Computed values

Formula  Symmetry  Case  Method  Remark  Result
IrTaO4  P2/c  -  PBEsol  -  directionally averaged hole effective mass (harmonic mean) 1.501 m0; G$_H$ 75.30 GPa; VRH Young's modulus 204.8 GPa; Poisson's ratio from the Hill-averaged bulk and shear moduli 0.360; polycrystalline longitudinal elastic wave velocity v$_l$ 5.588 km s⁻¹
HfVO4  C2/m  +2.4% biaxial strain in the (001) plane, other dimensions held  PBEsol  -  directionally averaged hole effective mass (harmonic mean) 4.315 m0; maximum site-projected spin moment 0.980 μ_B; total energy per atom referenced to zero strain 15.65 meV atom⁻¹; average in-plane stress (tensile positive) 8.073 GPa
SrCu$_6$F$_8$  R$\bar{3}$, #148  +2.25% biaxial strain in the (0001) plane  PBEsol  doubtful  directionally averaged hole effective mass (harmonic mean) 5.098 m0
Hf$_2$PtS$_2$Se$_4$  Cm, #8  +2% uniaxial strain along [001], other dimensions held  r2SCAN+D3(BJ)  -  directionally averaged hole effective mass (harmonic mean) 0.424 m0; total energy per atom referenced to zero strain 1.081 meV atom⁻¹; longitudinal stress in uniaxial tension (+) or compression (−) 0.837 GPa
CaO$_2$  Pa$\bar{3}$, #205  -  PBEsol  -  directionally averaged hole effective mass (harmonic mean) 1.823 m0
W2Se3Te  P-6m2  -  r2SCAN+rVV10  -  directionally averaged hole effective mass (harmonic mean) 0.775 m0
Li$_2$YScTe$_4$  P$\bar{1}$, #2  -  EV93  -  directionally averaged hole effective mass (harmonic mean) 0.331 m0
As$_4$Se$_2$S$_3$  C2/c, #15  -3.6% uniaxial strain along [100]  PBEsol+D3  -  directionally averaged hole effective mass (harmonic mean) 0.354 m0
ordered Cd$_{0.8}$Mg$_{0.2}$Se$_{0.1}$S$_{0.1}$Te$_{0.8}$  P1, #1  at 1.5 GPa  r2SCAN  -  directionally averaged hole effective mass (harmonic mean) 0.280 m0
ordered Zn$_{0.5}$Cd$_{0.5}$Te  P$\bar{4}$m2, #115  -1.5% uniaxial strain along [110]  PBEsol  -  directionally averaged hole effective mass (harmonic mean) 0.161 m0; total energy per atom referenced to zero strain 0.736 meV atom⁻¹; longitudinal stress in uniaxial tension (+) or compression (−) -0.461 GPa
CdI3  C2  +2.4% biaxial strain in the (100) plane  r2SCAN  -  directionally averaged hole effective mass (harmonic mean) 1.663 m0; median photon energy hν for optical transitions 5.339 eV; total energy per atom referenced to zero strain 1.416 meV atom⁻¹; average in-plane stress (tensile positive) 0.266 GPa
PtLi2Cl6  #225  -  LDA  -  directionally averaged hole effective mass (harmonic mean) 1.885 m0